* In9Ni2 [P6/mmm]: r²SCAN+rVV10 elongation ratio of the Wulff shape 1, flatness of the Wulff polyhedron 1.129, Wulff area fraction of the main facet family 27 %, Wulff-averaged surface energy 0.76 J/m^2, 5 nm particle formation energy 0.078 eV atom⁻¹, particle sphericity from the Wulff construction 0.97
* wurtzite ZnO [P63mc], C on O's site: the study of a defect (r²SCAN, against HSE06's band edges) formation energy of the defect with the Fermi level at mid-gap, under growth conditions that favour it 4.18 eV
* KSr4B3O9 [Ama2], H_i defect: derived from HSE06, and from the study of a defect (r²SCAN, against HSE06's band edges) energy of formation of singly positively charged hydrogen with the Fermi energy at the hydrogen donor level 1.75 eV
* HfSn3O8 [P2]: hybrid DFT (HSE06) theoretical energy gap 4.10 eV